Computed values

clean Si(001)-(2×1) surface, εxx = εyy = +1.5%, reaction Te (adatom) + Si (top layer) → Te (top layer) + Si (adatom) (incorporation of an adatom), A = 2.44 nm² per surface cell by r2SCAN+rVV10 (remark: includes a change in the dimers' buckling and spins) => mean length of the Te atom's bonds to the host (as an adatom) 2.53 Å, mean length of the Te atom's bonds to the host (in the top layer) 2.68 Å